Computed values

* monoclinic YLuW2N6 (C2/c): optB88-vdW (remark: doubtful: it includes the strain energy of another functional's geometry) energy of mixing ΔE_mix (reference states: YWN3 and LuWN3, both in space group C2/c) 12.38 meV atom⁻¹